Computed values

Within HSEsol, an orthorhombic MgCdSSe(100) slab [Pmn21] (4.2 Å slab) is found to have a calculated smallest direct gap of 3.746 eV.

Sn substituting for Pd in SrZrPdTe3 [P21/m] (1 in 4) was studied in PET-OMat-S (machine-learned potential), where its substitution energy equals 1.49 eV.